[PET-OMat-S (machine-learned potential)] Cs2SeCl4Br2 (space group I4/mmm), +1.5% (001) biaxial strain: volume = 36.0 A^3/atom